DFT results

low-density non-crystalline InGaZnO4 (mass density 4.75 g/cm³), O atom (bonded to 2 In and 2 Zn; 3.16 Å from the defect) at interstitial H (charge -1; as a hydroxyl; nearest metals In at 2.5 Å, Zn at 2.6 Å, In at 2.8 Å, Zn at 2.8 Å and Zn at 2.8 Å) by r²SCAN (remark: not checked against measurements; a learned potential made the glass; metals trap two of the electrons, and in HSE06 such forms are almost never as stable as charge +1; includes a lasting rearrangement of the glass; without the cell's charged background, about 0.2 eV higher per unit of positive charge; with the core hole its sign may differ) -> O 1s binding energy shift in the initial-state approximation, relative to the O mean in the pristine film 0.12 eV, ΔEB(O 1s, initial state) with respect to the same site in the defect-free cell 0.03 eV